Computed values

crystal; symmetry; case; method; remark; result
Y3Cu3SeS5; P31m; -; HSE; -; "calculated Eg^dir 2.980 eV; hole effective mass (harmonic mean over directions) 1.243 m_e"
pyrite-type SiN2; -; -; GGA-PBEsol; -; atomic volume 7.3 Å³/atom
ordered Hf0.5Ti2.5Si2; P4/m; -; r²SCAN; -; density of states N(E) averaged over approximately EF ± 0.2 eV 0.727 states/eV per atom
ordered Sn0.4Si0.2Ge0.4; R3m; -; HSE; doubtful; calculated E_gap 0.32 eV
ordered Mg0.5Cd0.5Pt2Ga; Cmmm; -; vdW-DF2; -; enthalpy of formation -0.47 eV/atom
Ag2Cr3NbS8; R-3m; spins up-up-down; r²SCAN; -; total magnetic moment per atom 0.21 μ_B/atom
Cd5Hg2STe6; Cm; -; Stillinger-Weber (force field); -; atomic volume 32.5 Å³/atom
Mg4Au3Pb; R-3m; -; GGA-PBEsol; without LO-TO splitting; highest-frequency Γ mode without LO–TO splitting 240 cm^-1
Pd4Sn2BiSb; F222; -; HSE; doubtful: it includes the strain energy of another functional's geometry; enthalpy of formation -0.33 eV/atom
Pb2B2SiO7; P-42_1m; -; HSE; -; calculated Eg^dir 4.519 eV
Al5N2Sb3; Cm; -; r²SCAN; -; mean distance between the Al site and its first-shell neighbors 2.190 Å
antifluorite dimagnesium carbide; -; ε_biax = -0.75% in the (001) plane; PET-MAD-S 1.6 (machine-learned potential); -; atomic volume 13.2 Å³/atom
InPS2; R-3m; -; GGA-PBEsol; -; enthalpy of formation -0.01 eV/atom
carbon dioxide; R-3m; -; DD-r2SCANH; -; calculated Eg^dir 12.82 eV
high quartz (silica); -; -; non-SCC DFTB (tight binding); -; relative energy E_rel (reference: P41212 structure) 1.74 meV per atom
Ge6Si3C; R3m; -; rMS-RPBEl; -; density of states N(E) averaged over approximately EF ± 0.2 eV 0.054 states/eV per atom